[DFT (PBEsol)] Al4CdMgO8 [F-43m]: low-frequency dielectric constant = 8.8
[DFT (PBEsol)] MgBeSi2P4 [I-4] (remark: doubtful): low-frequency dielectric constant = 11.4
[DFT (PBEsol)] Zn2Mg2SSe3 [Pmm2]: low-frequency dielectric constant = 8.6
[DFT (PBEsol)] Rb2Ca2SbBi [P4mm], under uniaxial strain of +1.5% in the [100] direction (remark: doubtful): low-frequency dielectric constant = 12.5
[DFT (PBEsol)] CaTe (calcium telluride) [P6_3/mmc], at 1.5 gigapascals: low-frequency dielectric constant = 12.0
[DFT (r2SCAN)] LiTlS [P3m1]: low-frequency dielectric constant = 12.8
[DFT (PBEsol)] SnAlNaTeSe3 [P1], at 6 gigapascals: low-frequency dielectric constant = 14.9
[DFT (PBEsol)] RbCsIBr [Imm2]: low-frequency dielectric constant = 5.7
[DFT (PBEsol)] Cs3H2I [P-3m1]: low-frequency dielectric constant = 8.3
[r2SCAN+D3(BJ)] VK3O8 [I-42m]: low-frequency dielectric constant = 8.7
[DFT (PBEsol)] Al2In3P5 [I-4m2] (remark: doubtful): low-frequency dielectric constant = 12.4
[DFT (PBEsol)] scheelite-type SrMoO4 [I41/a], +1.5% biaxial strain in the (001) plane: low-frequency dielectric constant = 10.3 [lab value: unstrained SrMoO4 (I41/a): static permittivity = 9.49 (ceramic, microwave frequency)]
[DFT (PBEsol)] Ga2GeS [I-42d] (remark: doubtful): low-frequency dielectric constant = 17.8
[DFT (r2SCAN)] CdSrOSe [P6_3mc], constrained to the BaCdOSe lattice: low-frequency dielectric constant = 13.7
[DFT (PBEsol)] Au2AgKSe2 [C2/m]: low-frequency dielectric constant = 12.0
[DFT (PBEsol)] CsAcTeSe [R3m], +0.5% uniaxial strain along [11-20]: low-frequency dielectric constant = 12.1
[DFT (PBEsol)] K4CdAsP [R3m] (remark: doubtful): low-frequency dielectric constant = 8.6
[DFT (r2SCAN)] GaCsTe2 [P-1]: low-frequency dielectric constant = 8.1
[DFT (PBEsol)] CsSrI3 (cesium strontium iodide) [Cmcm]: low-frequency dielectric constant = 6.7
[DFT (r2SCAN)] Sn2Zn2Se3Te [Cm] (remark: doubtful): low-frequency dielectric constant = 14.9
[DFT-LDA] diamond (carbon), +3.38% shear deformation between [001] and [110]: low-frequency dielectric constant = 5.8 [lab value: unstrained C (diamond, Fd-3m): static permittivity = 5.7 (dc)]
[DFT (PBEsol)] Zn3CdSSe3 [P3m1] (remark: doubtful): low-frequency dielectric constant = 10.3
[DFT (r2SCAN)] Be2Cs2Br3Cl3 [P1]: low-frequency dielectric constant = 5.1
[DFT (r2SCAN)] Y2LaCs3S6 [Cm], constrained to the Cs3LaSc2S6 lattice: low-frequency dielectric constant = 10.8